Sc4ZrTi2O12 (space group R-3) | hybrid DFT (HSE06) (remark: doubtful: it includes the strain energy of another functional's geometry) | mixing energy relative to Sc$_4$Ti$_3$O$_{12}$ and Sc$_4$Zr$_3$O$_{12}$ in the R$\bar{3}$ structure: -6.518 meV atom⁻¹